Q: What does rVV10 give for a neutral Hf-on-Si antisite in Sn2HfSiO6 [R3] (40-atom cell)?
A: The avg. 1NN radial relaxation around the defect (+ outward, − inward) is 0.252 Å and the displacement d_max of the most displaced host atom is 0.272 Å.

Q: What does r²SCAN+D3(BJ) give for a neutral vacancy on the Te sublattice (site 1 of 12) in triclinic InBiSb6Te12 [P1] (40-atom cell)?
A: The avg. 1NN radial relaxation around the defect (+ outward, − inward) is -0.150 Å and the displacement d_max of the most displaced host atom is 0.440 Å.

Task: estimate the DFT-r2SCAN result for a neutral vacancy on the Pd sublattice (site 4 of 7) in orthorhombic Pd13Fe3 [Amm2] (32-atom cell).
Answer: avg. 1NN radial relaxation around the defect (+ outward, − inward) -0.040 Å and displacement d_max of the most displaced host atom 0.115 Å

Q: What does DFT-r2SCAN give for a neutral vacancy on the P sublattice (site 3 of 7) in monoclinic Al4Ga4NP7 [Cm] (32-atom cell)?
A: The avg. 1NN radial relaxation around the defect (+ outward, − inward) is -0.118 Å and the displacement d_max of the most displaced host atom is 0.457 Å.

Q: What does DFT-r2SCAN give for a neutral vacancy on the Br sublattice (site 1 of 2) in tetragonal NbCs2SBr5 [I4mm] (36-atom cell)?
A: The avg. 1NN radial relaxation around the defect (+ outward, − inward) is 0.169 Å and the displacement d_max of the most displaced host atom is 0.227 Å.

Q: What does DFT-PBEsol give for a neutral Al-on-Ga antisite (site 3 of 4) in Ga2AlPSb2 [P1] (36-atom cell)?
A: The avg. 1NN radial relaxation around the defect (+ outward, − inward) is 0.004 Å and the displacement d_max of the most displaced host atom is 0.015 Å.

Q: What does DFT-r2SCAN give for a neutral Sc-on-Rh antisite (next to 7 Ga, 6 Rh and 1 Sc) in monoclinic Ga5Rh6Sc [C2/m] (36-atom cell)?
A: The avg. 1NN radial relaxation around the defect (+ outward, − inward) is 0.042 Å and the displacement d_max of the most displaced host atom is 0.144 Å.

Q: What does DFT-r2SCAN give for a neutral Ga-on-Y antisite in Y2Cu2Ga [C2/m] (35-atom cell)?
A: The avg. 1NN radial relaxation around the defect (+ outward, − inward) is -0.069 Å and the displacement d_max of the most displaced host atom is 0.286 Å.